Calculated properties

1. Na3ScAs2Se6 [C2/m]: r²SCAN with spin–orbit coupling valence spin splitting 0.00 meV, valence spin splitting coefficient α 0.00 eV Å, conduction spin splitting 0.00 meV, conduction spin splitting coefficient α 0.00 eV Å
2. TaI2Br2 [Immm]: r²SCAN with spin–orbit coupling valence spin splitting 0.00 meV, valence spin splitting coefficient α 0.00 eV Å, conduction spin splitting 0.00 meV, conduction spin splitting coefficient α 0.00 eV Å
3. cubic perovskite caesium cadmium bromide: r²SCAN with spin–orbit coupling valence spin splitting 0.00 meV, valence spin splitting coefficient α 0.00 eV Å, conduction spin splitting 0.00 meV, conduction spin splitting coefficient α 0.00 eV Å
4. Li₄TcH₅ [I4/m, #87]: r²SCAN with spin–orbit coupling valence spin splitting 0.00 meV, valence spin splitting coefficient α 0.00 eV Å, conduction spin splitting 0.00 meV, conduction spin splitting coefficient α 0.00 eV Å
5. MgAs₂O₄ [P4₂/mbc, #135]: r²SCAN with spin–orbit coupling valence spin splitting 0.00 meV, valence spin splitting coefficient α 0.00 eV Å, conduction spin splitting 0.00 meV, conduction spin splitting coefficient α 0.00 eV Å
6. La₃O₃Se [R3̄, #148]: r²SCAN with spin–orbit coupling valence spin splitting 0.00 meV, valence spin splitting coefficient α 0.00 eV Å, conduction spin splitting 0.00 meV, conduction spin splitting coefficient α 0.00 eV Å
7. KBiGeS₃ [P2₁/m, #11]: r²SCAN with spin–orbit coupling valence spin splitting 0.00 meV, valence spin splitting coefficient α 0.00 eV Å, conduction spin splitting 0.00 meV, conduction spin splitting coefficient α 0.00 eV Å
8. barium zincate (BaZnO₂) [P3₁21, #152]: r²SCAN with spin–orbit coupling valence spin splitting 16 meV, conduction spin splitting 0.00 meV